CHfSZr (space group P6_3mc, No. 186)
functional: r2SCAN+SOC
density of states N(E) averaged over approximately EF ± 0.4 eV: 0.211 states/eV per atom

V3W (space group Cmcm), (001) surface, 6.4 Å film
functional: r2SCAN meta-GGA
density of states N(E) averaged over approximately EF ± 0.2 eV: 1.428 states/eV per atom